Computed values

alpha-Al₂O₃ in R-3c, Ge–vacancy pair moving on the Al sublattice, path: the lowest for long-range travel within one plane, charge -2
functional: DFT (PBEsol)
remark: a rival form or path lies close; not checked against measurements
migration volume ΔV_m = ∂E_m/∂P: 2.0 Å³
slope of migration energy vs. tensile biaxial strain in the (001) plane: 80 meV/%
lowest (signed) strain coefficient of the migration energy among orientations, under uniaxial tension along [100]: -16 meV/%
highest change in migration barrier per unit tensile strain over all orientations, uniaxial stress along [100]: 71 meV/%